Calculated properties

- SiBrI3 on the Si-terminated C49-TiSi2(021) surface (a < c < b): rev-vdW-DF2 (remark: some starts fell apart, so it may be short-lived) Br–Si bond length in the adsorbate 2.23 angstrom, Si–I bond length in the adsorbate 2.47 angstrom